Simulation summary

compound	space group	system	method	remark	result
germanium ditelluride(001)	#15	thickness t = 17.2 Å	r2SCAN meta-GGA	-	nearest-neighbor distance averaged over all atoms 2.605 Å; slab thickness between the outermost nuclei 15.37 Å; minimum distance between any two atoms 2.576 Å
MgLa2Ni3Sb4	#115	neutral Mg-on-Sb antisite (site 3 of 3), 30 atoms/cell	MS-B86bl	-	D(E) averaged from about 0.4 eV below to about 0.4 eV above E_F 0.402 states/eV per atom
In5AlAs6	P-1	neutral In-on-Al antisite, 48-atom cell	r2SCAN meta-GGA	-	average displacement of first-nearest-neighbor atoms away from the defect site 0.153 Å; maximum change in position of a host atom 0.167 Å
Ag2CrGaF8	#65	neutral F monovacancy (next to 1 Ga), 24 atoms/cell	PBEsol+DMFT	-	largest screened d-shell local moment in the paramagnetic phase 2.937 μ_B; maximum short-time (τ = 0) d-shell moment 3.008 μ_B
V4W5	#139	-	DFT (PBEsol)	-	bulk elastic modulus 267 GPa
MgLaSn	#194	-	optB88-vdW	-	D(E) averaged from about 0.4 eV below to about 0.4 eV above E_F 0.582 states/eV per atom
Ti2GaN	P63/mmc	Pb substituting for Ti, 1 in 16	vdW-DF-cx	-	D(E) averaged from about 0.4 eV below to about 0.4 eV above E_F 0.462 states/eV per atom
Ba2HfO4	I4/mmm	(001) surface, 20.0 Å film	DFT-LDA	-	E_vac − E_VBM 3.44 eV
La2Mn2CGe2	#12	neutral Ge monovacancy, 28 atoms/cell	r2SCAN meta-GGA	-	average displacement of first-nearest-neighbor atoms away from the defect site -0.074 Å; maximum change in position of a host atom 0.344 Å
BaBS3	#1	neutral S monovacancy (site 1 of 6), 30 atoms/cell	DD-RSH-CAM	-	theoretical widest gap in the density of states around E_F 3.296 eV; theoretical energy gap between occupied and unoccupied states 3.296 eV
Ga3B5N4As4	Cm	neutral Ga-on-As antisite (site 4 of 4), 32-atom cell	rMS-RPBEl	-	D(E) averaged from about 0.4 eV below to about 0.4 eV above E_F 0.061 states/eV per atom
ordered TiW0.5Mo0.5S4	#44	neutral S monovacancy (site 1 of 4), 24-atom supercell, referenced to the pure elements	r²SCAN+D3(BJ)	-	defect formation enthalpy ΔH_f 3.72 eV
ordered In0.2Al0.8P	#119	neutral In monovacancy, 50 atoms/cell	r2SCAN meta-GGA	-	theoretical widest gap in the density of states around E_F 1.224 eV; theoretical energy gap between occupied and unoccupied states 0.000 eV
Ag13In3	#38	Hg dopant on an In site (next to 11 Ag and 1 In), site fraction 1/6	HSE06 hybrid DFT	doubtful	D(E) averaged from about 0.4 eV below to about 0.4 eV above E_F 0.229 states/eV per atom
SrMgZn2Ge2	-	slab cut parallel to the (11-20) plane, ~9 Å thick, indexed on the ordered crystal's axes, outermost Zn replaced by In	MS1	-	work function φ 3.87 eV
Cu4TeSe5	Pmmn	-	HSE06 hybrid DFT	-	D(E) averaged from about 0.4 eV below to about 0.4 eV above E_F 0.467 states/eV per atom